Simulation summary

AlN, potassium substitutional on aluminum (K(Al)), charge -1, spin 1/2, about Cs symmetry, nucleus: K with 5 N at 2.29 to 3.10 Å, part of the defect, 2.29 Å from the atom with the most spin
functional: HSE06
remark: the isotropic part lacks core polarization
³⁹K Axx (principal hyperfine value of smallest magnitude): 6.45 MHz
³⁹K Ayy (principal hyperfine value intermediate in magnitude): 6.46 MHz
largest-magnitude principal value of the ³⁹K hyperfine tensor: 28.8 MHz